DFT results

## LiVTcO<sub>4</sub> [#8]
r2SCAN+U results
magnetic moment per atom: 0.00 μ_B/atom

## PdCuAu [#107]
r2SCAN results
magnetic moment per atom: 0.00 μ_B/atom

## KMnBr2Cl2 [R-3]
PBE results
magnetic moment per atom: 0.67 μ_B/atom

## Ti<sub>2</sub>Sn<sub>3</sub> [#64]
r2SCAN results
magnetic moment per atom: 0.00 μ_B/atom

## CuTlCl2F [#67]
r2SCAN+rVV10 results
magnetic moment per atom: 0.00 μ_B/atom

## chalcostibite CuSbS<sub>2</sub>
r2SCANh results
magnetic moment per atom: 0.00 μ_B/atom

## LiBaSb [#109]
HSEsol results
magnetic moment per atom: 0.00 μ_B/atom

## Na<sub>2</sub>PdSe<sub>2</sub> [#14]
r2SCAN+rVV10 results
magnetic moment per atom: 0.00 μ_B/atom

## K<sub>2</sub>CuCoO<sub>4</sub> [#82]
r2SCAN results
magnetic moment per atom: 0.50 μ_B/atom

## Li<sub>5</sub>Mn<sub>3</sub>O<sub>8</sub> [#12]
r2SCAN+U results
remark: the magnetic order is undecided
magnetic moment per atom: 0.62 μ_B/atom

## AgBS2 [I-42d]
r2SCANh results
magnetic moment per atom: 0.00 μ_B/atom

## FeOF [#31]
PBEsol results
magnetic moment per atom: 0.00 μ_B/atom

## TiCu2 [I4/mmm]
r2SCAN results
magnetic moment per atom: 0.00 μ_B/atom

## WO<sub>3</sub> [#23]
r2SCAN+rVV10 results
magnetic moment per atom: 0.00 μ_B/atom

## ThRhAl [#62]
r2SCAN results
magnetic moment per atom: 0.00 μ_B/atom

## IrSeCl [P63mc]
r2SCAN+rVV10 results
magnetic moment per atom: 0.00 μ_B/atom